Calculated properties

Al_Pt in the outermost atomic layer of Pt(111); rev-vdW-DF2; height of Al relative to the top atomic plane of the clean surface: -0.11 Å; distance of Al from the ideal lattice position: 0.11 Å; d_min(Al–Pt): 2.68 Å; Bader net atomic charge Q(Al): 1.85 e; maximum host-atom displacement: 0.04 Å